With r2SCAN + T-matrix and Boltzmann transport, we obtain for a Ni dopant on a Si site (NiSi) in 3C-SiC [F-43m, No. 216] (+2 charge state, 1 × 10²⁰ defects per cm³, excluding phonon scattering by free carriers) (remark: this method missed its lab check on dopants that give free carriers; may not be converged in the phonon mesh) a κ<sub>lat</sub> at 300 K with the defects modeled as pure mass disorder of 311 W/(m K).